Computed values

1. ligand-exchange intermediate for BBr$_{3}$(g) + AlI$_{3}$(g) → BBr$_{2}$I(g) + AlBrI$_{2}$(g), S = 0, new bonds formed and old bonds not yet broken: r²SCAN-D4//ωB97X-D3(BJ) (remark: not checked against measurements) ΔH(298 K) relative to separated reactants -15.6 kJ/mol
2. gas-phase ligand exchange GaF3 + Si(CH3)3(N(CH3)2) → Ga(N(CH3)2)F2 + SiF(CH3)3: ωB97X-D3(BJ) distance between the newly bonded Ga and N atoms in the first product 1.79 Å, BO_Mayer(Ga–N) of the new bond in product 1 1.23, partial atomic charge (Hirshfeld) on Ga in product 1 0.70 e, r_Si–F (new bond in product 2) 1.62 Å, Mayer bond order of the new Si-F bond in the second product 1.07, Si Hirshfeld charge (product 2) 0.45 e
3. rhombohedral LaAlO3 (R-3c), F on O's site next to interstitial H, charge 0, atom: O with 2 Al at 1.87 to 1.94 Å and 4 La at 2.34 to 3.15 Å, 2.1 Å from the defect: HSE06 ΔSCF on r²SCAN geometries (remark: such values missed their lab check) O 1s XPS chemical shift relative to the defect-free host -0.44 eV
4. m-O$_{2}$Zr, pair made of a C substitutional on O and a Nb substitutional on Zr, charge -2, spin 1/2, on the O site with 4 Zr at a mean 2.21 Å, about C1 symmetry, nucleus: O with 3 Zr at 2.13 to 2.17 Å and 1 Nb at 2.33 Å, 2.33 Å from the atom with the most spin: PBEsol on HSE06 geometries ¹⁷O isotropic hyperfine coupling constant -1.91 MHz, A$_{dip}$(¹⁷O) (A∥ = A$_{iso}$ + 2A_dip) -1.51 MHz, nuclear quadrupole coupling constant of ¹⁷O -0.83 MHz, net spin within the atom's Voronoi cell 0.014 electrons